r2SCAN+rVV10 run on monoclinic Ta₁₁Se₂S₃ (P2₁/m) finished: modulus of rigidity (G) = 70 GPa, Young modulus = 176 GPa
r2SCAN run on orthorhombic ThTiN₂ (Pnma), (112)-oriented surface finished: electron work function = 3.1 eV